First-principles data

## La₃AlO in Cmcm, no. 63, (100) surface plane, slab thickness = 5.7 Å
DFT (PBEsol) results
electronic density of states near the Fermi level (within about 0.2 eV): 1.086 states/eV per atom